r2SCAN meta-GGA predicts that Si$_2$O$_7$ (R$\bar{3}$m) has a V/N of 17.3 Å³/atom. r2SCAN meta-GGA predicts that Ti$_6$ON (P$\bar{3}$1c) has a bulk modulus B of 165 GPa. r2SCANh gives Ti$_3$Bi$_2$O$_9$ (Cc) a calculated bandgap of 3.41 eV. r2SCAN+rVV10 gives a Pb$_2$Se$_{11}$(001) slab (P2$_1$) a valence band maximum below the vacuum level of 5.17 eV. HSE06 hybrid DFT predicts that Ti$_2$YLiO$_6$ (Pmc2$_1$) has a calculated bandgap of 4.93 eV. r2SCAN meta-GGA gives the (100) surface of Pd2Cu11Zn7 (Pmmm) a surface energy γ of 1.28 J/m^2. r2SCAN+rVV10 predicts that Sr2HfTiO6 (I4/m) has a magnetization M of 0.00 μB/atom. derived from displacements and Berry phases for the dielectric response (r2SCAN+U+rVV10) predicts that BeCu$_2$O$_3$ (Pmmn) has a lowest polar transverse optical phonon frequency ω$_{TO}$ of 226 cm⁻¹. r2SCAN+U predicts that Ti$_2$MnCu$_2$O$_8$ (C2/m) (remark: without LO-TO splitting) has a highest Γ-point phonon frequency of 713 cm⁻¹. scattering in proportion to the density of states in r2SCAN with spin-orbit coupling gives Sn$_2$Ca$_6$NH (Fm$\bar{3}$m) (temperature: 600, doping: 19) an n-type Seebeck coefficient S (10¹⁹ cm⁻³, 600 K, DOS-proportional scattering) of -222 μV/K and a Seebeck coefficient at 600 K and a hole concentration of 10¹⁹ cm⁻³ (scattering rate proportional to the DOS) of 322 μV/K. HSE06 hybrid DFT predicts that ZnBe4Te4Se (R3m) has a V/N of 22.5 Å³/atom. r2SCAN+rVV10 predicts that MoNb$_2$O$_8$ (Cmm2) (non-spin-polarized) has a formation energy per atom of -2.63 eV/atom. an index that was given by hand predicts that Cd2InBi5 (Cm) (gap: HSE06) (remark: with an index that was given by hand) has a best focus (BF) difference between two pitches on the photomask of 7.5 nm, a thickness for OD 3 at 193 nm of 56 nm, a dense L/S contrast of the mask of 94.9 %, a Re(ñ) of the film at 193 nm of 1.60 and an optical constant k of the film at 193 nm of 1.93. r2SCAN meta-GGA predicts that an AlCu$_2$Ca(0001) slab (P6$_3$/mmc) has a vacuum work function of 2.33 eV. r2SCAN+rVV10 predicts that NdSr$_2$O$_3$ (Immm) has a shear modulus of 69 GPa and an E-modulus of 171 GPa. r2SCAN meta-GGA predicts that MgCaS$_2$ (R$\bar{3}$m) has a bulk modulus B of 70 GPa. r2SCAN, with independent particles predicts that W$_{11}$ReAlSi$_{23}$Bi$_4$ (I4/mmm) (gap: HSE06, wavelength: 365, period: 100, width: 30, height: 150) has a Re(ñ) of the film at 365 nm of 3.83 and an optical constant k of the film at 365 nm of 2.23. r2SCAN meta-GGA predicts that Sn$_4$PdNi$_2$ (C2/m) has a V/N of 18.7 Å³/atom. vdW-DF3-opt2 predicts that RuTa$_2$KSe$_3$ (P2$_1$/m) has a crystallographic density D$_x$ of 7.66 g/cm3, an energy above the convex hull of competing phases of 108 meV/atom and a DOS at E$_F$ of 0.24 per eV per atom. r2SCAN meta-GGA gives ThFeTe (F$\bar{4}$3m) (non-spin-polarized) a shear modulus of 30.5 GPa and an E-modulus of 84.2 GPa. DFT-LDA predicts that U4MoCr (P6/mmm) has a shear modulus of 110 GPa and an E-modulus of 281 GPa. r2SCAN meta-GGA predicts that CuB2O4 (I-42d) has a shear modulus of 114 GPa and an E-modulus of 284 GPa. r2SCAN+rVV10 predicts that an ordered Sb$_2$Te$_{0.5}$Se$_{2.5}$(30$\bar{1}$) slab (P2$_1$/m) has a surface energy γ of 0.26 J/m^2. r2SCAN meta-GGA gives BaAg2 (P6/mmm) a crystallographic density D$_x$ of 6.57 g/cm3, an energy above the convex hull of competing phases of -34 meV/atom, a cohesive energy of the solid of 2.88 eV/atom and a DOS at E$_F$ of 0.34 per eV per atom.